Simulation summary

rhombohedral Ti₅CN₄ (#166) was studied in the RPA on formation and cohesion (on r2SCAN's orbitals) (remark: from hcp Ti), where its E_f (RPA) equals -1.61 eV per atom.